{"formula": "low-density a-InGaZnO4 model with ρ = 4.75 g·cm⁻³", "case": "O atom (bonded to 3 In and 1 Zn; 2.64 Å from the defect) at an O vacancy holding one H (charge +1; as H on metal; the missing O was bonded to 3 In; nearest metals In at 2.0 Å, In at 2.2 Å, In at 2.3 Å, Ga at 3.2 Å and Zn at 3.6 Å)", "xc": "r²SCAN", "remark": "such values missed their lab check; a learned potential made the glass", "quadrupole coupling C_Q of ¹⁷O [MHz]": -1.89, "field-gradient asymmetry η": 0.87}